Simulation summary

Crystal & Space group & System & Theory & E_vac − E_VBM [eV] \\
\hline
strontium monoaluminate (SrAl₂O₄) & C2, monoclinic & (100) face, Al₂O₂-terminated, with O beneath, from the bulk band edges & DFT (r2SCAN) & 7.28 \\